First-principles data

Compound & Space group & System & Functional & Surface energy [J/m²] \\
\hline
Mg$_2$BaO$_3$ & Cmc2$_1$, orthorhombic & (100) surface plane & DFT (r2SCAN) & 0.91 \\